Formula; Space group; Theory; Formation energy per atom [eV atom⁻¹]
Sr4LaMn5O15; P-1; r2SCAN+U; -2.63
KNaPdF6; P312; r2SCAN; -2.28
LaCm3(PO4)4; Cm; r2SCAN; -3.17
rhombohedral BaSrPI; #160; r2SCAN+rVV10; -1.69